First-principles data

We ran HSE06 on the (S_O–Lu_Hf) defect complex in monoclinic HfO₂ (P2₁/c) (lowest-energy structure taken separately for each charge) (remark: not checked against measurements) and found that its transition level above valence band (+3/+1) is 1.70 eV, its pressure coefficient of the transition level's height above the valence band (+3/+1) is 8 meV/GPa and its pressure coefficient of the transition level's depth below the conduction band (+3/+1) is -7 meV/GPa.
When an Er_Hf center in CdI2-type HfS₂ is calculated with r2SCAN+rVV10 with HSE06 band edges + a hydrogenic model with r2SCAN's band mass (remark: this method missed its lab check; 4f levels left out), the transition level above valence band (0/-1) is 0.03 eV and the transition level below conduction band (0/-1) is 1.82 eV.
We ran HSE06 on a Re_Cd center in cadmoselite (CdSe) (remark: spin-orbit coupling matters here, and is left out; less sure for a partly filled d or f shell) and found that its transition level above valence band (+2/+1) is 0.67 eV, its transition level below conduction band (+2/+1) is 0.91 eV, its transition level above valence band (+1/0) is 1.25 eV and its transition level below conduction band (+1/0) is 0.33 eV.
We ran DD-r2SCAN on the (Cᵢ–S_C) defect complex in 4H-CSi (at a hexagonal (h) C lattice site, total spin moment 0 μB in the 0 charge state and 1 μB in the -1 charge state) (remark: it has rearranged away from the named sites) and found that its transition level above valence band (0/-1) is 3.11 eV and its transition level below conduction band (0/-1) is 0.39 eV.
When a Ge_Cd center in zinc blende CdTe (total spin moment of 0 μB in the +2 charge state and 1 μB in the +1 charge state) is calculated with DD-r2SCAN, the transition level above valence band (+2/+1) is 0.59 eV and the transition level below conduction band (+2/+1) is 1.21 eV.
We ran HISS on As on N's site next to interstitial N in wurtzite GaN (P63mc) (net spin 0 μB at charge +1 and 1 μB at charge 0, in a metastable form at charge +1) (remark: the pair isn't bound at some charges; this method missed its lab check) and found that its transition level above valence band (+1/0) is 1.76 eV and its transition level below conduction band (+1/0) is 2.30 eV.
When a Crᵢ center in ordered Mg₀.₇₅Cd₀.₂₅Te (P4̄3m) (alloy with ordered site occupancies) is calculated with DD-RSH-CAM (remark: a lower state may be missing; spin-orbit coupling matters here, and is left out; less sure for a partly filled d or f shell; this method missed its lab check), the transition level above valence band (+2/+1) is 0.87 eV, the transition level below conduction band (+2/+1) is 2.49 eV, the transition level above valence band (+1/0) is 3.29 eV and the transition level below conduction band (+1/0) is 0.07 eV.
We ran HSE06 on a Pdᵢ center in ferroelectric Bi₂O₉SrTa₂ (remark: a lower state may be missing; less sure for a partly filled d or f shell; a charge may not be stable; the host's gap is unsure; this method missed its lab check) and found that its transition level above valence band (+4/+3) is 1.06 eV, its transition level below conduction band (+4/+3) is 2.70 eV, its transition level above valence band (+3/+2) is 1.06 eV and its transition level below conduction band (+3/+2) is 2.70 eV.
We ran HSE06 on Sn on Zn's site in MgZn3Se4 (P-43m) (an ordered alloy) (remark: the host's gap may be too narrow) and found that its transition level above valence band (+2/+1) is 1.28 eV, its transition level below conduction band (+2/+1) is 1.36 eV, its transition level above valence band (+1/0) is 1.59 eV and its transition level below conduction band (+1/0) is 1.05 eV.
When an Ag_Sb center in stibnite (S₃Sb₂) (at the 4c position, 6 × S at ⟨d⟩ = 2.84 Å) is calculated with DD-RSH-CAM (remark: less sure for a partly filled d or f shell; a charge may not be stable), the transition level above valence band (+2/+1) is 0.12 eV, the transition level below conduction band (+2/+1) is 1.69 eV, the transition level above valence band (+1/0) is 0.19 eV and the transition level below conduction band (+1/0) is 1.62 eV.
We ran DD-r2SCAN on a Ca_Ga center in β-Ga₂O₃ (C2/m) (Ga sublattice position coordinated by 6 O atoms, mean separation 2.00 Å, total spin magnetization 1 μB (charge state 0), 0 μB (charge state -1)) and found that its transition level above valence band (0/-1) is 1.56 eV and its transition level below conduction band (0/-1) is 3.98 eV.
We ran PBEsol on r2SCAN geometries on an extra Sb atom in amorphous La2O3 (mean over cells' lowest sites) (remark: not checked against measurements; a learned potential made the glass; this method may prefer other sites; charge or spin leaves the guest in some cells; an electronic state is unsure; a charge between them is left out, as it didn't stay on the guest) and found that its transition level above valence band (+5/+3) is 0.50 eV.
When a Bi_S center in ordered GeSe₀.₇₅S₀.₂₅ (P1̄) (alloy with ordered site occupancies) is calculated with HSE06 (remark: may be too deep; spin-orbit coupling matters here, and is left out; not checked against measurements), the transition level above valence band (0/-1) is 0.47 eV and the transition level below conduction band (0/-1) is 0.99 eV.
We ran HSE06 on r2SCAN geometries on an extra Mn atom in amorphous Si3N4 (mean over cells' lowest sites) (remark: not checked against measurements; a learned potential made the glass; the guest binds to a flaw of the glass in some cells; charge or spin leaves the guest in some cells; inside a band) and found that its transition level above valence band (+3/+2) is -0.03 eV.
We ran G0W0 from r2SCAN + r2SCAN relaxation energies on a Ti_Zn center in ordered Mg₀.₁₂₅Zn₀.₈₇₅Se (F4̄3m) (ordered alloy, Wyckoff position 4b, coordinated by 4 Se at an average distance of 2.47 Å) (remark: less sure for a partly filled d or f shell; the host's gap may be too narrow; not converged with the cell's size; not checked against measurements) and found that its transition level above valence band (+2/+1) is 0.99 eV.
When substitutional Fe on the Mo site next to Te vacancy in freestanding 2H-MoTe₂ monolayer is calculated with dielectric-dependent range-separated hybrid r2SCAN (remark: such values missed their lab check), the transition level above valence band (+1/0) is 0.44 eV, the transition level below conduction band (+1/0) is 1.47 eV, the transition level relative to the vacuum level (+1/0) is -4.96 eV, the transition level above valence band (0/-1) is 1.09 eV, the transition level below conduction band (0/-1) is 0.81 eV and the transition level relative to the vacuum level (0/-1) is -4.31 eV.
When the (Ti_Si–C_Si) defect complex in β-N₄Si₃ (P6₃/m) (total spin moment of 0 μB in the -2 charge state and 1 μB in the -3 charge state, with a metastable structure in the -2 charge state) is calculated with HISS (remark: it has rearranged away from the named sites; this method missed its lab check), the transition level above valence band (-2/-3) is 4.61 eV and the transition level below conduction band (-2/-3) is 2.01 eV.
We ran HISS on a Ge_Hf center in ordered Hf₀.₅Zr₀.₅O₂ (Pc) (total spin moment of 1 μB in the -1 charge state and 0 μB in the -2 charge state) (remark: one charge is never the lowest (negative U); this method missed its lab check) and found that its transition level above valence band (-1/-2) is 4.28 eV and its transition level below conduction band (-1/-2) is 2.21 eV.
We ran HISS on Ni on Al's site in α-Al2O3 (R-3c) (net spin 0 μB at charge +1 and 1 μB at charge 0) (remark: this method missed its lab check) and found that its transition level above valence band (+1/0) is 1.69 eV and its transition level below conduction band (+1/0) is 7.76 eV.
We ran r²SCAN on a Hᵢ center in zinc blende GaP (total spin moment of 1 μB in the 0 charge state and 0 μB in the -1 charge state, with a metastable structure in the -1 charge state) (remark: one charge is never the lowest (negative U); this method missed its lab check) and found that its transition level above valence band (0/-1) is 1.33 eV and its transition level below conduction band (0/-1) is 0.52 eV.
When Nb on Mo's site beside P on S's site in free-standing monolayer 2H-MoS₂ is calculated with r2SCAN+rVV10 with spin–orbit coupling (remark: such values missed their lab check), the transition level above valence band (0/-1) is 0.57 eV, the transition level below conduction band (0/-1) is 1.16 eV, the transition level relative to the vacuum level (0/-1) is -5.55 eV, the transition level above valence band (-1/-2) is 1.66 eV, the transition level below conduction band (-1/-2) is 0.07 eV and the transition level relative to the vacuum level (-1/-2) is -4.47 eV.
When the (Hᵢ–V_As) defect complex in zinc blende AsGa (total spin moment of 1 μB in the +1 charge state and 0 μB in the 0 charge state) is calculated with HISS (remark: one charge is never the lowest (negative U); this method missed its lab check), the transition level above valence band (+1/0) is 0.62 eV and the transition level below conduction band (+1/0) is 1.10 eV.
We ran HSE06 on a Ta_Al center in ordered AlSb₀.₅As₀.₅ (P4̄m2) (alloy with ordered site occupancies) (remark: spin-orbit coupling matters here, and is left out; less sure for a partly filled d or f shell) and found that its transition level above valence band (+1/0) is 0.58 eV and its transition level below conduction band (+1/0) is 0.76 eV.
We ran HISS on the (V_O–Zr_Si) defect complex in alpha-quartz O₂Si (total spin moment of 0 μB in the +2 charge state and 1 μB in the +1 charge state, with a metastable structure in the +2 charge state) (remark: one charge is never the lowest (negative U); this method missed its lab check) and found that its transition level above valence band (+2/+1) is 3.98 eV and its transition level below conduction band (+2/+1) is 4.99 eV.